When HgGa$_2$CrCl$_8$ (P$\bar{4}$) is calculated with r2SCAN+U, the density is 3.17 g/cm³ and the energy above competing phases is 55 meV/atom.
When ThOsI (P63/mmc) is calculated with r2SCAN+rVV10, the formation energy is -0.8 eV/atom.
We ran DFT (r2SCAN) on Ta$_3$O$_4$ (P$\bar{1}$) and found that its density is 11.13 g/cm³, its energy above competing phases is 70 meV/atom and its cohesive energy is 7.42 eV/atom.
When Zr3Se2Br6 (P-3m1) (no spin) is calculated with r2SCAN+rVV10, the volume is 28 Å³/atom.
When Li$_2$GaBO$_4$ (C222$_1$) is calculated with hybrid DFT (HSE06), the computed least direct gap is 6.37 eV.
We ran DFT (r2SCAN) on BaPbTeO$_6$ (P$\bar{6}$c2) and found that its volume is 17 Å³/atom.
We ran r2SCAN+U on NaCoO$_2$ (sodium cobalt oxide) (Pna2$_1$) and found that its largest atomic moment is 2.75 μB, its magnetisation is 0.00 T and its lead of parallel spins over the best other order is -188 meV per magnetic atom.
We ran DFT (r2SCAN) on K2RuTaO6 (P4/mmm) and found that its largest atomic moment is 1.25 μB, its magnetisation is 0.00 T and its lead of parallel spins over the best other order is -219 meV per magnetic atom.